DFT results

Si(111):H (1 H per top Si), etch step (*Si)SiHCl2 → *SiH + SiCl2(g) (SiCl2 leaving), A_cell = 1.15 nm² | HSE06-D3(BJ)//r²SCAN+rVV10 (remark: r2SCAN+rVV10 missed its lab check on barriers) | activation barrier 2.01 eV | E_a,rev (from adsorbed products) 0.42 eV | ΔE_overall (maximum of later-state minus earlier-state energy, incl. desorption) 2.15 eV
amorphous SiO2 with 4.1 OH per nm², reaction C4H12NOSi* + H* → C4H13NOSi at a full inhibitor layer of bis(dimethylamino)dimethylsilane (bound by SiMe2(NMe2)2 + H* → SiC4H12N* + C2H7N; 2.1 per nm²), 1.45 nm² cell | rev-vdW-DF2//r²SCAN+rVV10 (remark: r2SCAN+rVV10 missed its lab check on layers' densities and losses; a lower path may exist; one patch of a glass that a learned potential made; the products lie above the transition state; the slab has a lower form) | activation energy barrier 1.53 eV